First-principles data

gaseous BMe(OH)2, name: dihydroxy(methyl)borane
functional: G0W0@ωB97X-D3(BJ)//ωB97X-D3(BJ)
remark: not checked against measurements
negative of the energy of occupied level 10 relative to vacuum, counted from the highest, degenerate levels grouped: 23.0 eV
negative of the energy of occupied level 11 relative to vacuum, counted from the highest, degenerate levels grouped: 31.7 eV
negative of the energy of occupied level 12 relative to vacuum, counted from the highest, degenerate levels grouped: 32.6 eV

gaseous (CH2SiH2)3, name: 1,3,5-trisilacyclohexane
functional: G0W0@ωB97X-D3(BJ)//ωB97X-D3(BJ)
remark: not checked against measurements
negative of the energy of occupied level 10 relative to vacuum, counted from the highest, degenerate levels grouped: 22.0 eV
negative of the energy of occupied level 11 relative to vacuum, counted from the highest, degenerate levels grouped: 23.1 eV